{"compound": "cubic LaCuO3", "space_group": "Pm-3m, #221", "system": "double counting: following, kelvin: 600", "method": "PBEsol+DMFT at 600 K", "minimum of the magnetic-ion character at the VBM and at the CBM (DMFT, 0 if gapless or if the gap is set by a wide band) [%]": 0.0}
{"compound": "cubic Ba2ScVO6", "space_group": "Fm-3m, #225", "method": "r²SCAN", "volume [A^3/atom]": 13.0}